Computed values

Within DFT (r2SCAN), an O vacancy with added H and F near the interface of amorphous Al2O3 on amorphous InGaZn4O7 (0.2 Å into the amorphous Al2O3 from interface 1) (remark: one site in one model; not checked against measurements) is found to have a binding energy (positive if bound) relative to a free H atom and a free F atom (charge 0 before and after) of 7.52 eV.